Computed values

rev-vdW-DF2 run on CHC(O)CHCC adsorbed on Rh(100) finished: shortest bond from adsorbate C to surface Rh = 1.93 Å, shortest bond from adsorbate O to surface Rh = 2.13 Å, longest C-C bond length within the adsorbate = 1.50 Å, longest C-H bond length within the adsorbate = 1.10 Å, C-O bond length within the adsorbate = 1.29 Å